{"formula": "hafnium telluride (Hf5Te4)", "sg": "I4/m", "case": "(101) facet, 10.5 Å film", "xc": "HSEsol", "N(E) within ~0.2 eV of EF [states/eV per atom]": 0.433}
{"formula": "TiNbMo4Ru2 intermetallic", "sg": "R-3m", "case": "(10-10) facet, 6.4 Å film", "xc": "DFT-HSE06", "N(E) within ~0.2 eV of EF [states/eV per atom]": 0.629}
{"formula": "Pd2CuSn4 intermetallic", "sg": "R-3m", "case": "(10-11) facet, 7.4 Å film", "xc": "DFT-HSE06", "N(E) within ~0.2 eV of EF [states/eV per atom]": 0.330}
{"formula": "lanthanum cobalt germanide (LaCoGe2)", "case": "film with its surfaces parallel to the (001) planes, about 8 Å thick, with Fe for the outermost Co", "xc": "DFT-PBEsol", "N(E) within ~0.2 eV of EF [states/eV per atom]": 0.644, "spin polarization around the Fermi energy [%]": -8.84, "largest on-site spin moment [Bohr magnetons]": 2.259}
{"formula": "Hf2Ni2Ga intermetallic", "case": "film with its surfaces parallel to the (101) planes, about 12 Å thick (on the ordered crystal's own axes), with Pt for the outermost Ni", "xc": "HSEsol", "N(E) within ~0.2 eV of EF [states/eV per atom]": 0.476}
{"formula": "ReO3", "sg": "P6/mmm", "case": "(10-10) surface, 15.4 Å film", "xc": "DFT (LDA)", "N(E) within ~0.2 eV of EF [states/eV per atom]": 0.249}
{"formula": "V5Ru2 intermetallic", "sg": "C2/m", "case": "(001) facet, 13.1 Å film", "xc": "DFT-PBEsol", "N(E) within ~0.2 eV of EF [states/eV per atom]": 0.881}
{"formula": "Y6AsSe5", "sg": "C2/m", "case": "(010) facet, 12.1 Å film", "xc": "DFT-r2SCAN", "N(E) within ~0.2 eV of EF [states/eV per atom]": 0.452}
{"formula": "TiNb2Mo3 intermetallic", "sg": "Cmm2", "xc": "DFT-PBEsol", "N(E) within ~0.2 eV of EF [states/eV per atom]": 0.988}
{"formula": "iron silicide (Fe7Si)", "sg": "I4/mmm", "case": "(100) facet, 3.9 Å film", "xc": "HISS", "remark": "doubtful: the cells may be in different spin or electronic states, so their differences needn't come from the stated change", "N(E) within ~0.2 eV of EF [states/eV per atom]": 0.165, "spin polarization around the Fermi energy [%]": 55.38, "largest on-site spin moment [Bohr magnetons]": 3.219}
{"formula": "RhPt3 intermetallic", "sg": "I4/mmm", "xc": "WC", "N(E) within ~0.2 eV of EF [states/eV per atom]": 1.885, "Fermi-surface average of vF [10⁵ m/s]": 3.486}
{"formula": "Pt4Ni5 intermetallic", "sg": "I4/mmm", "case": "(100) facet, 3.9 Å film", "xc": "DFT-r2SCAN", "N(E) within ~0.2 eV of EF [states/eV per atom]": 0.888, "spin polarization around the Fermi energy [%]": -53.32, "largest on-site spin moment [Bohr magnetons]": 0.947}
{"formula": "HfTiNi2 intermetallic", "sg": "R-3m", "xc": "DFT-PBEsol", "N(E) within ~0.2 eV of EF [states/eV per atom]": 0.777, "Fermi-surface average of vF [10⁵ m/s]": 2.194, "VRH shear modulus G [GPa]": 53.41, "aggregate Young's modulus Y (VRH) [GPa]": 143.1, "elastic stiffness coefficient c11 [GPa]": 254.8, "elastic stiffness coefficient c12 [GPa]": 123.5}
{"formula": "hafnium nickel arsenide (HfNi2As2)", "sg": "P-3m1", "xc": "DFT (LDA)", "N(E) within ~0.2 eV of EF [states/eV per atom]": 0.585}
{"formula": "CoAg2Cu intermetallic", "sg": "R3m", "case": "(11-20) facet, 8.1 Å film", "xc": "DFT-PBEsol", "N(E) within ~0.2 eV of EF [states/eV per atom]": 0.704, "spin polarization around the Fermi energy [%]": -53.18, "largest on-site spin moment [Bohr magnetons]": 1.814}
{"formula": "hafnium nickel germanide (HfNiGe2)", "sg": "Pmn2_1", "case": "(100) facet, 3.9 Å film", "xc": "DFT (LDA)", "N(E) within ~0.2 eV of EF [states/eV per atom]": 0.519}